Computed values

crystal	functional	remark	result
a-(CaO)0.581(Al2O3)0.271(SiO2)0.079(MgO)0.069	r²SCAN+rVV10	a learned potential made the glass	harmonic heat capacity at 100 K 0.289 kJ/(kg K); harmonic heat capacity at 150 K 0.454 kJ/(kg K); harmonic heat capacity at 200 K 0.583 kJ/(kg K); harmonic heat capacity at 250 K 0.683 kJ/(kg K); harmonic heat capacity at 300 K 0.759 kJ/(kg K); harmonic heat capacity at 400 K 0.861 kJ/(kg K)
amorphous Ge9Se81S10	r²SCAN+rVV10	a learned potential made the glass	harmonic heat capacity at 100 K 0.233 kJ/(kg K); harmonic heat capacity at 150 K 0.276 kJ/(kg K); harmonic heat capacity at 200 K 0.299 kJ/(kg K); harmonic heat capacity at 250 K 0.312 kJ/(kg K); harmonic heat capacity at 300 K 0.319 kJ/(kg K); harmonic heat capacity at 400 K 0.327 kJ/(kg K)
a-SiO2-ZnO-B2O3 (molar ratio 55.5:39.8:4.7)	r²SCAN+rVV10	a learned potential made the glass	harmonic heat capacity at 500 K 0.793 kJ/(kg K); harmonic heat capacity at 600 K 0.837 kJ/(kg K)
a-HfO2-Nb2O5-Y2O3-SiO2 (molar ratio 50.7:20.4:20.4:8.5)	r²SCAN+rVV10	a learned potential made the glass	harmonic heat capacity at 100 K 0.153 kJ/(kg K); harmonic heat capacity at 150 K 0.232 kJ/(kg K); harmonic heat capacity at 200 K 0.293 kJ/(kg K); harmonic heat capacity at 250 K 0.339 kJ/(kg K); harmonic heat capacity at 300 K 0.372 kJ/(kg K); harmonic heat capacity at 400 K 0.416 kJ/(kg K)
a-Te66Se29Ge5	r²SCAN+rVV10	a learned potential made the glass	harmonic heat capacity at 500 K 0.223 kJ/(kg K); harmonic heat capacity at 600 K 0.223 kJ/(kg K)
a-SiO2-K2O-B2O3 (molar ratio 72.6:19.1:8.3)	r²SCAN+rVV10	a learned potential made the glass	harmonic heat capacity at 100 K 0.337 kJ/(kg K); harmonic heat capacity at 150 K 0.472 kJ/(kg K); harmonic heat capacity at 200 K 0.581 kJ/(kg K); harmonic heat capacity at 250 K 0.671 kJ/(kg K); harmonic heat capacity at 300 K 0.747 kJ/(kg K); harmonic heat capacity at 400 K 0.863 kJ/(kg K)
Co45B34Fe21 metallic glass	DFT-r2SCAN	a learned potential made the glass	harmonic heat capacity at 100 K 0.217 kJ/(kg K); harmonic heat capacity at 150 K 0.325 kJ/(kg K); harmonic heat capacity at 200 K 0.399 kJ/(kg K); harmonic heat capacity at 250 K 0.449 kJ/(kg K); harmonic heat capacity at 300 K 0.484 kJ/(kg K); harmonic heat capacity at 400 K 0.526 kJ/(kg K)
a-C53B47 (2.710 g/cm3)	r²SCAN+rVV10	a learned potential made the glass	harmonic heat capacity at 100 K 0.120 kJ/(kg K); harmonic heat capacity at 150 K 0.296 kJ/(kg K); harmonic heat capacity at 200 K 0.504 kJ/(kg K); harmonic heat capacity at 250 K 0.714 kJ/(kg K); harmonic heat capacity at 300 K 0.910 kJ/(kg K); harmonic heat capacity at 400 K 1.23 kJ/(kg K)
a-HfO1.11N0.6	r²SCAN+rVV10	a learned potential made the glass	harmonic heat capacity at 500 K 0.294 kJ/(kg K); harmonic heat capacity at 600 K 0.304 kJ/(kg K)
a-SiO2-Li2O-Y2O3 (molar ratio 71.8:18.6:9.6)	r²SCAN+rVV10	a learned potential made the glass	harmonic heat capacity at 500 K 0.927 kJ/(kg K); harmonic heat capacity at 600 K 0.978 kJ/(kg K)
a-Si0.31C0.51H0.18 (2.512 g/cm3)	r²SCAN+rVV10	a learned potential made the glass	harmonic heat capacity at 500 K 1.15 kJ/(kg K); harmonic heat capacity at 600 K 1.26 kJ/(kg K)
a-TiO2-Nb2O5-Sc2O3-ZrO2 (molar ratio 74.3:13.8:6:6)	r²SCAN+rVV10	a learned potential made the glass	harmonic heat capacity at 100 K 0.221 kJ/(kg K); harmonic heat capacity at 150 K 0.356 kJ/(kg K); harmonic heat capacity at 200 K 0.463 kJ/(kg K); harmonic heat capacity at 250 K 0.543 kJ/(kg K); harmonic heat capacity at 300 K 0.602 kJ/(kg K); harmonic heat capacity at 400 K 0.679 kJ/(kg K)